First-principles data

1. In2S2Se (I4_1md): r2SCAN meta-GGA computed widest gap near the Fermi level 2.154 eV, computed gap between filled and empty levels 2.154 eV
2. Mg3Cd4S6Se (Cm), As substitutional on S (site 2 of 6), 1-in-12 replacement: r2SCAN meta-GGA computed widest gap near the Fermi level 1.097 eV, computed gap between filled and empty levels 0.732 eV